We ran rev-vdW-DF2 on the reaction CH3CHCH2* → CH3CHCH* + H* on Al/Cu-terminated θ-CuAl2(101) (remark: this method missed its lab check) and found that its activation barrier from the adsorbed reactant is 0.99 eV and its energy of the transition state relative to the gas-phase reactant is 0.58 eV.

We ran rev-vdW-DF2 on CH$_2$CH$_2$I(a) → CH$_2$CHI(a) + H(a) on the Pt(111) facet (remark: this method missed its lab check) and found that its activation barrier from the adsorbed reactant is 0.96 eV.

We ran optB88-vdW//rev-vdW-DF2 on the reaction Ru(dmbd)(CO)3* → Ru(CH3C(CH)C(CH2)CH3)(CO)3* + H* on Ru(10-15) (dmbd: 2,3-dimethylbutadiene) (remark: the same calculation in rev-vdW-DF2 missed its lab check; it probably has a faster way to split) and found that its activation barrier from the adsorbed reactant is 0.63 eV and its energy of the transition state relative to the gas-phase reactant is -4.04 eV.

When the reaction H2O2* → OOH* + H* on Ir(111) precovered with 2.9 PF3 per nm² (1.03 nm² cell) is calculated with RPBE//rev-vdW-DF2 (remark: a reactant or product has no intact minimum; further bonds break past the saddle), the activation barrier from the adsorbed reactant is 0.76 eV and the energy of the transition state less that on the clean surface, both relative to the gas is 0.17 eV.

We ran r2SCAN+rVV10//rev-vdW-DF2 on the reaction Rh(MeCp)* → Rh(cyclo[C(CH2)CHCHCHCH])* + H* on Rh(211) precovered with 5.6 O per nm² (1.07 nm² cell) (remark: the same calculation in rev-vdW-DF2 missed its lab check on clean surfaces' barriers; the search may have missed a lower arrangement of the layer; the slab's lower magnetic state isn't used) and found that its activation barrier from the adsorbed reactant is 0.80 eV and its reverse activation barrier from the separately adsorbed products is 1.03 eV.

When the reaction Co(Me-amd)2* → Co(Me-amd)* + Me-amd* on Si-terminated CoSi2(111) precovered with 16.1 Si per nm² (1.49 nm² cell, Me-amd: N,N'-dimethylacetamidinate) is calculated with r2SCAN+rVV10//rev-vdW-DF2 (remark: the same calculation in rev-vdW-DF2 missed its lab check on clean surfaces' barriers; the saddle has no imaginary mode on a rigid slab; may be bound too weakly, as this method favours another spin), the activation barrier from the adsorbed reactant is 0.93 eV and the energy of the transition state relative to the gas-phase reactant is -3.11 eV.

We ran RPBE//rev-vdW-DF2 on SiFN(CH$_3$)$_2$_ad → N(CH$_3$)$_2$_ad + SiF_ad on ZrSi$_2$(021) (Si-term., c < a < b) and found that its activation barrier from the adsorbed reactant is 0.65 eV.

We ran optB88-vdW//rev-vdW-DF2 on the reaction (CH3)3CNH2* → CH3C(CH2)(CH3)NH2* + H* on Mo(110) precovered with 10.7 NH per nm² (1.12 nm² cell) (remark: the same calculation in rev-vdW-DF2 missed its lab check on clean surfaces' barriers) and found that its activation barrier from the adsorbed reactant is 1.31 eV, its energy of the transition state relative to the gas-phase reactant is 0.55 eV and its energy of the transition state less that on the clean surface, both relative to the gas is 1.24 eV.

We ran RPBE//rev-vdW-DF2 on Hf(NH$_2$)(HF)F$_3$* dissociation into Hf(NH$_2$)F$_3$* and HF* on the Hf/N-terminated HfN(100) surface (remark: freeing the products takes more than this barrier; a reactant or product has no intact minimum) and found that its activation barrier from the adsorbed reactant is 0.11 eV.

We ran optB88-vdW//rev-vdW-DF2 on the reaction SiCH3* → CH3* + Si* on Ni-terminated δ-Ni2Si(100) (axes b < a < c) precovered with 2.9 PF3 per nm² (1.05 nm² cell) (remark: the same calculation in rev-vdW-DF2 missed its lab check on clean surfaces' barriers) and found that its activation barrier from the adsorbed reactant is 1.18 eV, its reverse activation barrier from the separately adsorbed products is 0.77 eV and its energy of the transition state less that on the clean surface, both relative to the gas is 0.29 eV.

We ran rev-vdW-DF2 on the reaction Ti(N(CH3)2)3(Cp)* → Ti(N(CH3)2)2(Cp)* + N(CH3)2* on Si-terminated C54-TiSi2(111) precovered with 2.8 (Cp) per nm² (1.82 nm² cell) (remark: this method missed its lab check on clean surfaces' barriers) and found that its activation barrier from the adsorbed reactant is 1.40 eV and its energy of the transition state relative to the gas-phase reactant is 0.71 eV.

When Ta(CH$_3$)$_2$Cl$_2$* → Ta(CH$_3$)Cl$_2$* + CH$_3$* on TaN(10$\bar{1}$1) (ε phase, N-term.) is calculated with optB88-vdW//rev-vdW-DF2 (remark: the same calculation in rev-vdW-DF2 missed its lab check; an earlier saddle may be higher), the activation barrier from the adsorbed reactant is 0.25 eV.

When SiH$_2$I$_2$* → SiHI$_2$* + H* on Ni/Si-terminated NiSi(111) with 1.9 EtCp/nm² preadsorbed (1.54 nm² cell) is calculated with r2SCAN+rVV10//rev-vdW-DF2 (remark: the same calculation in rev-vdW-DF2 missed its lab check on clean surfaces' barriers; the saddle has no imaginary mode on a rigid slab), the activation barrier from the adsorbed reactant is 0.04 eV, the reverse activation barrier from the separately adsorbed products is 1.18 eV and the energy of the transition state relative to the gas-phase reactant is -1.11 eV.

We ran r2SCAN+rVV10//rev-vdW-DF2 on the reaction Si3H8* → SiH3SiHSiH3* + H* on Si-terminated IrSi(011) (axes b < a < c) precovered with 4.4 PF3 per nm² (1.57 nm² cell) (remark: the same calculation in rev-vdW-DF2 missed its lab check on clean surfaces' barriers) and found that its activation barrier from the adsorbed reactant is 0.92 eV and its energy of the transition state relative to the gas-phase reactant is 0.50 eV.

When SiH$_3$N(CH$_3$)$_2$* dissociation into SiH$_2$N(CH$_3$)$_2$* and H* on the Si-terminated (112) surface of tetragonal MoSi$_2$ with 6.5 preadsorbed Br atoms per nm² (1.24 nm² cell) is calculated with RPBE//rev-vdW-DF2 (remark: the surface itself rearranges; the layer rearranges into a higher form than its reference, and a lower one may exist; the layer has a lower arrangement that the search missed; the reactant is unbound in this method, so this means little), the activation barrier from the adsorbed reactant is 0.35 eV.

We ran r2SCAN+rVV10//rev-vdW-DF2 on the reaction dmap* → CH3N(CH3)CH2C(CH3)O* + H* on Al-terminated NiAl(100) (dmap: 1-dimethylamino-2-propoxide) (remark: the same calculation in rev-vdW-DF2 missed its lab check; the barrier may be too low, as DFT didn't follow the whole path) and found that its activation barrier from the adsorbed reactant is 1.00 eV.

We ran rev-vdW-DF2 on Al(N(CH$_3$)$_2$)2(Cp)* → Al(N(CH$_3$)$_2$)2* + (Cp)* on the Al/Ru-terminated RuAl(110) surface (remark: this method missed its lab check; an adsorbate's ring lies on the surface, and has nearly left its metal) and found that its activation barrier from the adsorbed reactant is 0.77 eV.

When the reaction CO2* → CO* + O* on Si-terminated HfSi(210) (axes b < c < a) is calculated with r2SCAN+rVV10//rev-vdW-DF2 (remark: the same calculation in rev-vdW-DF2 missed its lab check), the activation barrier from the adsorbed reactant is 1.09 eV and the energy of the transition state relative to the gas-phase reactant is -0.42 eV.

When the reaction Al(N(CH3)2)2(acac)* → Al(N(CH3)2)(acac)* + N(CH3)2* on Al/Cu-terminated η2-CuAl(001) (axes b < c < a) (acac: acetylacetonate) is calculated with r2SCAN+rVV10//rev-vdW-DF2 (remark: the same calculation in rev-vdW-DF2 missed its lab check), the activation barrier from the adsorbed reactant is 0.62 eV and the energy of the transition state relative to the gas-phase reactant is -2.77 eV.